| formula | system | functional | remark | result |
|---|---|---|---|---|
| indium gallium oxide (amorphous, 3 In per 1 Ga) | O atom (of a hydroxyl; neighbours In at 2.13 Å (which has 6 O), Ga at 2.20 Å (5 O), In at 2.25 Å (5 O); H at 0.972 Å; 0.97 Å from the defect) at interstitial H (charge +1; as a hydroxyl; nearest metals In at 2.8 Å, Ga at 2.9 Å, In at 2.9 Å, In at 3.1 Å and In at 3.1 Å) | LAK on r2SCAN geometries | such values missed their lab check; a learned potential made the glass; includes a lasting rearrangement of the glass | ¹⁷O quadrupole coupling constant (C_Q) -6.56 MHz; η (EFG) 0.24 |
| amorphous In-Ga-Zn-O (In:Ga:Zn = 5:1:6) | O atom (bonded to 2 In and 2 Zn; 3.10 Å from the defect) at interstitial H (charge -1; as a hydroxyl; nearest metals Zn at 2.4 Å, Zn at 2.5 Å, In at 2.7 Å, Zn at 2.9 Å and Zn at 3.3 Å) | LAK on r2SCAN geometries | such values missed their lab check; a learned potential made the glass; it may ionize in a larger cell; metals trap two of the electrons, and in HSE06 such forms are almost never as stable as charge +1; the sign means little, as η is near 1 | ¹⁷O quadrupole coupling constant (C_Q) -0.88 MHz |
| melt-quenched amorphous InGaZnO4 (quench rate 270 K/ps) | O atom (bonded to 2 In and 1 Zn at 1.93 to 2.11 Å), sample 2, generated by quenching, no defect introduced | DFT-r2SCAN | such values missed their lab check; a learned potential made the glass | ¹⁷O quadrupole coupling constant (C_Q) 5.47 MHz; η (EFG) 0.31 |
| amorphous In-Ga-Zn-O (In:Ga:Zn = 3:1:1) | O atom (bonded to 2 In and 1 Ga; 3.35 Å from the defect) at an O vacancy (charge +2; the missing O was bonded to 3 In; nearest metals In at 2.1 Å, In at 2.2 Å, In at 2.3 Å, In at 3.2 Å and In at 3.3 Å) | DFT-r2SCAN | such values missed their lab check; a learned potential made the glass; the sign means little, as η is near 1 | ¹⁷O quadrupole coupling constant (C_Q) 2.48 MHz; η (EFG) 0.96 |
| amorphous In-Ga-Zn-O (In:Ga:Zn = 2:2:1) | O atom (bonded to 3 In at 2.06 to 2.11 Å), sample 7, generated by quenching, no defect introduced | r2SCAN with semicore states | such values missed their lab check; a learned potential made the glass | ¹⁷O quadrupole coupling constant (C_Q) 4.26 MHz |
| amorphous In-Ga-Zn-O (In:Ga:Zn = 1:2:1) | O atom (bonded to 1 In and 2 Ga; 3.09 Å from the defect) at an O vacancy (charge +2; the missing O was bonded to 1 In and 2 Ga; nearest metals Ga at 2.0 Å, In at 2.4 Å, Ga at 2.6 Å, Zn at 2.6 Å and In at 3.2 Å) | LAK on r2SCAN geometries | such values missed their lab check; a learned potential made the glass; includes a lasting rearrangement of the glass | ¹⁷O quadrupole coupling constant (C_Q) 4.28 MHz |
| indium gallium oxide (amorphous, 1 In per 1 Ga) | O atom (bonded to 1 In and 2 Ga; to 1 In and 3 Ga without the defect; 1.81 Å from the defect) at interstitial H (charge -1; as a hydroxyl; nearest metals In at 2.4 Å, Ga at 2.5 Å, In at 2.5 Å, In at 2.7 Å and Ga at 3.0 Å) | DFT-r2SCAN | such values missed their lab check; a learned potential made the glass; metals trap two of the electrons, and in HSE06 such forms are almost never as stable as charge +1; includes a lasting rearrangement of the glass | ¹⁷O quadrupole coupling constant (C_Q) -5.72 MHz; η (EFG) 0.29 |
| indium gallium oxide (amorphous, 1 In per 5 Ga) | O atom (bonded to 3 Ga; 3.21 Å from the defect) at interstitial H (charge -1; as a hydroxyl; nearest metals Ga at 2.3 Å, Ga at 2.4 Å, In at 2.6 Å, Ga at 2.8 Å and Ga at 3.0 Å) | DFT-r2SCAN | such values missed their lab check; a learned potential made the glass; metals trap two of the electrons, and in HSE06 such forms are almost never as stable as charge +1 | ¹⁷O quadrupole coupling constant (C_Q) 4.36 MHz; η (EFG) 0.55 |